We ran DFT (LDA) on platinum disulfide (PtS2) [R-3m] (biaxially strained by -1.2% in the (0001) plane) and found that its calculated direct band gap is 0.867 eV.
When CdZnTe2 [R3m] is calculated with DD-r²SCANH, the calculated direct band gap is 1.766 eV.
We ran DFT (LDA) on Cs6B2AsP3 [P1] and found that its calculated direct band gap is 1.583 eV.
When Ce2N2Se [P-3m1] (-1% biaxial strain in the (0001) plane) is calculated with DD-r²SCANH, the calculated direct band gap is 1.747 eV.
When CaSc2ZrO6 [R3] is calculated with HLE17, the calculated direct band gap is 4.660 eV.
When Fr2CuAgO4 [Amm2] is calculated with MN12-L, the calculated direct band gap is 1.572 eV.
We ran DFT-HSE06 on MgAg2SnTe4 [I-4] and found that its calculated direct band gap is 1.129 eV.
We ran SG4 on VMnAl2 [F-43m] and found that its calculated direct band gap is 0.554 eV.
When CuGe2P3 [Imm2] is calculated with DFT-HSE06 (remark: doubtful), the calculated direct band gap is 0.593 eV. In experiments on CuGe2P3 (E1, F-43m), the optical gap is 0.9 eV (powder, 300 K, diffuse reflection).
We ran DFT-HSE06 on NaAg3ZrSe4 [P-43m] and found that its calculated direct band gap is 2.679 eV.
We ran DFT-HSE06 on zinc-blende CdSe [F-43m] and found that its calculated direct band gap is 1.478 eV. Measurements on it find a band gap of 1.7 eV (sphalerite, 300 K, direct).
We ran r²SCAN+D3(BJ) on orthorhombic silicon disulfide (-2.25% strain along [010], no Poisson relaxation) and found that its calculated direct band gap is 3.451 eV.